First-principles data

Compound & System & Theory & Remark & Result \\
\hline
short-circuited Ti(0001)/Hf$_{0.5}$Zr$_{0.5}$O$_{2}$(001)/Ti(0001) capacitor with a polar Pca2_1 film & thickness: 8 cation planes, alloy: ordered, electrodes: hcp Ti strained to the film, model: abrupt single-domain, P reference: cubic fluorite & RPBE on r2SCAN+rVV10 geometries & the same calculation in r2SCAN+rVV10 missed its lab check; includes any change in the interface's bonding & change in electron barrier height on polarisation reversal (pointing away from the electrode minus towards it) 0.47 eV \\
ferroelectric o-phase (Pca21) HfO$_{2}$ (001) layer between two grounded N-terminated VN (111) contacts & thickness: 8 cation planes, electrodes: VN (B1) strained to the film, model: abrupt single-domain, P reference: cubic fluorite & PBEsol on r2SCAN+rVV10 geometries & the same calculation in r2SCAN+rVV10 missed its lab check; an electrode reconstructed; includes any change in the interface's bonding & change in electron barrier height on polarisation reversal (pointing away from the electrode minus towards it) -1.94 eV \\
shorted thin-film capacitor of wurtzite-structured Zn$_{0.67}$Mg$_{0.33}$O(0001) with C-terminated TiC(111) as top and bottom electrodes & t = 8 cation layers, cation-ordered alloy (minority species in zigzag chains), TiC (B1) strained to lattice-match the film, monodomain state & PBEsol with a finer k-mesh on r2SCAN+rVV10 geometries & the same calculation in r2SCAN+rVV10 missed its lab check; the electrode is strained by up to 6.1%; an electrode reconstructed; an interface reacted; a band edge may be pinned at the Fermi level; includes any change in the interface's bonding & change in electron barrier height on polarisation reversal (pointing away from the electrode minus towards it) 1.11 eV \\
W(110)/w-Al$_{0.75}$Y$_{0.25}$N(0001)/W(110) capacitor in short circuit & N = 8 cation planes, ordered supercell with zigzag chains of the less abundant cation, bcc W adapted to the film's in-plane lattice, single domain & PBEsol with a finer k-mesh on r2SCAN+rVV10 geometries & the same calculation in r2SCAN+rVV10 missed its lab check; the electrode is strained by up to 5.4%; an interface reacted; includes any change in the interface's bonding & change in electron barrier height on polarisation reversal (pointing away from the electrode minus towards it) -0.78 eV \\
short-circuited Re(0001)/Hf$_{0.5}$Zr$_{0.5}$O$_{2}$(111)/Re(0001) capacitor with a polar Pca2_1 film & thickness: 6 cation planes, alloy: ordered, electrodes: hcp Re strained to the film, model: abrupt single-domain, P reference: cubic fluorite & PBEsol on r2SCAN+rVV10 geometries & the same calculation in r2SCAN+rVV10 missed its lab check; includes any change in the interface's bonding & change in electron barrier height on polarisation reversal (pointing away from the electrode minus towards it) -0.14 eV \\
MFM capacitor of o-phase (Pca21) Hf$_{0.5}$Zr$_{0.5}$O$_{2}$ (001) with its NbN(001) top and bottom electrodes shorted & ordered alloy, 8 cation layers thick, NbN (NaCl structure) strained to the film's in-plane lattice, single-domain state, abrupt interfaces, polarization zero at cubic fluorite & TASK on r2SCAN+rVV10 geometries & the same calculation in r2SCAN+rVV10 missed its lab check; the electrode is strained by up to 6.6%; includes any change in the interface's bonding & change in electron barrier height on polarisation reversal (pointing away from the electrode minus towards it) 1.26 eV \\
a shorted capacitor of polar (Pca21) Hf0.5Zr0.5O2 (001) between O-ended RuO2(100) electrodes & 8 cation planes thick, ordered alloy, rutile RuO2 strained to fit the film, abrupt single-domain model, polarization counted from cubic fluorite, with 1 O removed for each outermost cation at its top interface, at the top electrode & PBEsol on r2SCAN+rVV10 geometries & the same calculation in r2SCAN+rVV10 missed its lab check; an electrode reconstructed; sensitive to spin; includes any change in the interface's bonding & change in electron barrier height on polarisation reversal (pointing away from the electrode minus towards it) -0.14 eV \\
Mo(110)/w-Al$_{0.67}$Sc$_{0.33}$N(0001)/Mo(110) capacitor in short circuit & 8 cation planes thick, ordered alloy with zigzag chains of the rarer cation, bcc Mo strained to fit the film, single domain, with Mg in place of all the outermost cations at its top interface, at the top electrode & PBEsol on r2SCAN+rVV10 geometries & the same calculation in r2SCAN+rVV10 missed its lab check; an interface reacted; includes any change in the interface's bonding & change in electron barrier height on polarisation reversal (pointing away from the electrode minus towards it) 0.55 eV \\
short-circuited Ru(0001)/Hf$_{0.5}$Zr$_{0.5}$O$_{2}$(111)/Ru(0001) capacitor with a polar Pca2_1 film & 6 cation planes thick, ordered alloy, hcp Ru strained to fit the film, abrupt single-domain model, polarization counted from cubic fluorite, with In in place of all the outermost cations and 1/2 O removed for each outermost cation at its top interface, at the bottom electrode & PBEsol with a finer k-mesh on r2SCAN+rVV10 geometries & the same calculation in r2SCAN+rVV10 missed its lab check; includes any change in the interface's bonding & change in electron barrier height on polarisation reversal (pointing away from the electrode minus towards it) -0.10 eV \\
short-circuited Ru(0001)/HfO$_{2}$(111)/Ru(0001) capacitor with a polar Pca2_1 film & 6 cation planes thick, hcp Ru strained to fit the film, abrupt single-domain model, polarization counted from cubic fluorite, with 1/2 H added for each outermost cation at its top interface, at the top electrode & RPBE on r2SCAN+rVV10 geometries & the same calculation in r2SCAN+rVV10 missed its lab check; includes any change in the interface's bonding & change in electron barrier height on polarisation reversal (pointing away from the electrode minus towards it) 0.03 eV \\
a shorted capacitor of polar (Pca21) Hf0.5Zr0.5O2 (001) between Ti-ended TiN(111) electrodes & 8 cation planes thick, ordered alloy, rock-salt TiN strained to fit the film, abrupt single-domain model, polarization counted from cubic fluorite, with Y in place of all the outermost cations and 1/2 O removed for each outermost cation at its top interface, at the bottom electrode & r2SCAN+rVV10 & this method missed its lab check; includes any change in the interface's bonding & change in electron barrier height on polarisation reversal (pointing away from the electrode minus towards it) 0.45 eV; λ$_{eff}$ of the electrode/film interface 0.047 Å \\
a shorted capacitor of polar (Pca21) ZrO2 (001) between Ti-ended TiN(111) electrodes & 8 cation planes thick, rock-salt TiN strained to fit the film, abrupt single-domain model, polarization counted from cubic fluorite, with 1/2 O added for each outermost cation at its top interface, at the bottom electrode & PBEsol on r2SCAN+rVV10 geometries & the same calculation in r2SCAN+rVV10 missed its lab check; a band edge is near the Fermi level in r2SCAN+rVV10, so carriers may spill into the film; electrons in the film probably pin an interface's barrier; includes any change in the interface's bonding & change in electron barrier height on polarisation reversal (pointing away from the electrode minus towards it) 0.53 eV \\
a shorted capacitor of polar (Pca21) Hf0.5Zr0.5O2 (001) between RuAl(110) electrodes & 10 cation planes thick, ordered alloy, CsCl-type RuAl strained to fit the film, abrupt single-domain model, polarization counted from cubic fluorite & r2SCAN+rVV10 & this method missed its lab check; includes any change in the interface's bonding & change in electron barrier height on polarisation reversal (pointing away from the electrode minus towards it) -0.04 eV; λ$_{eff}$ of the electrode/film interface -0.003 Å \\
a shorted capacitor of polar (Pca21) Hf0.5Zr0.5O2 (111) between Pt(111) electrodes & 6 cation planes thick, ordered alloy, fcc Pt strained to fit the film, abrupt single-domain model, polarization counted from cubic fluorite, with Si in place of all the outermost cations at its top interface, at the top electrode & PBEsol with a finer k-mesh on r2SCAN+rVV10 geometries & the same calculation in r2SCAN+rVV10 missed its lab check; an electrode reconstructed; rough, as the potential in the film isn't linear; includes any change in the interface's bonding & change in electron barrier height on polarisation reversal (pointing away from the electrode minus towards it) 1.62 eV \\
MFM capacitor at 0 V (ferroelectric: tetragonal P4mm PbZr$_{0.5}$Ti$_{0.5}$O$_{3}$ (001), both electrodes: Rh (001)) & 16 cation planes thick, ending in (Zr,Ti)O2 below and PbO above, ordered alloy, fcc Rh strained to fit the film, single domain, at the bottom electrode & PBEsol on r2SCAN+rVV10 geometries & the same calculation in r2SCAN+rVV10 missed its lab check; the electrode is strained by up to 6.0%; an interface reacted; includes any change in the interface's bonding & change in electron barrier height on polarisation reversal (pointing away from the electrode minus towards it) 0.66 eV \\
short-circuited W(110)/Hf$_{0.5}$Zr$_{0.5}$O$_{2}$(001)/W(110) capacitor with a polar Pca2_1 film & 8 cation planes thick, ordered alloy, bcc W strained to fit the film, abrupt single-domain model, polarization counted from cubic fluorite, with Mg in place of all the outermost cations and 1 O removed for each outermost cation at its top interface, at the bottom electrode & r2SCAN+rVV10 & this method missed its lab check; includes any change in the interface's bonding & change in electron barrier height on polarisation reversal (pointing away from the electrode minus towards it) -0.33 eV; λ$_{eff}$ of the electrode/film interface -0.027 Å \\
a shorted capacitor of wurtzite AlN (0001) between Pt(111) electrodes & 8 cation planes thick, fcc Pt strained to fit the film, abrupt single-domain model, with 1 N removed and 1 O added for each outermost cation at its top interface, at the bottom electrode & PBEsol on r2SCAN+rVV10 geometries & the same calculation in r2SCAN+rVV10 missed its lab check; an electrode reconstructed; includes any change in the interface's bonding & change in electron barrier height on polarisation reversal (pointing away from the electrode minus towards it) -0.06 eV \\
short-circuited Mo(110)/ZrO$_{2}$(001)/Mo(110) capacitor with a polar Pca2_1 film & 8 cation planes thick, bcc Mo strained to fit the film, abrupt single-domain model, polarization counted from cubic fluorite, with 1 O added for each outermost cation at its top interface, at the bottom electrode & PBEsol with a finer k-mesh on r2SCAN+rVV10 geometries & the same calculation in r2SCAN+rVV10 missed its lab check; includes any change in the interface's bonding & change in electron barrier height on polarisation reversal (pointing away from the electrode minus towards it) -0.02 eV \\
a shorted capacitor of wurtzite Zn0.67Mg0.33O (0001) between Pd(111) electrodes & 8 cation planes thick, ordered alloy with zigzag chains of the rarer cation, fcc Pd strained to fit the film, abrupt single-domain model & PBEsol with a finer k-mesh on r2SCAN+rVV10 geometries & the same calculation in r2SCAN+rVV10 missed its lab check; sensitive to spin; includes any change in the interface's bonding & change in electron barrier height on polarisation reversal (pointing away from the electrode minus towards it) -0.21 eV \\
short-circuited Mo(110)/Hf$_{0.5}$Zr$_{0.5}$O$_{2}$(001)/Mo(110) capacitor with a polar Pca2_1 film & 8 cation planes thick, ordered alloy, bcc Mo strained to fit the film, abrupt single-domain model, polarization counted from cubic fluorite, with 1 O added for each outermost cation at its top interface, at the top electrode & LDA on r2SCAN+rVV10 geometries & the same calculation in r2SCAN+rVV10 missed its lab check; includes any change in the interface's bonding & change in electron barrier height on polarisation reversal (pointing away from the electrode minus towards it) 0.25 eV \\
short-circuited Mo(110)/HfO$_{2}$(001)/Mo(110) capacitor with a polar Pca2_1 film & 8 cation planes thick, bcc Mo strained to fit the film, abrupt single-domain model, polarization counted from cubic fluorite, with 1/2 O added for each outermost cation at its top interface, at the bottom electrode & r2SCAN+rVV10 & this method missed its lab check; includes any change in the interface's bonding & change in electron barrier height on polarisation reversal (pointing away from the electrode minus towards it) -0.55 eV; λ$_{eff}$ of the electrode/film interface -0.043 Å \\
short-circuited Rh/o-Hf$_{0.5}$Zr$_{0.5}$O$_{2}$/Rh heterostructure (polar Pca2_1 phase, all layers (111)-oriented) & 6 cation planes thick, ordered alloy, fcc Rh strained to fit the film, abrupt single-domain model, polarization counted from cubic fluorite, with 1/2 H added for each outermost cation at its top interface, at the top electrode & LDA on r2SCAN+rVV10 geometries & the same calculation in r2SCAN+rVV10 missed its lab check; includes any change in the interface's bonding & change in electron barrier height on polarisation reversal (pointing away from the electrode minus towards it) 0.00 eV \\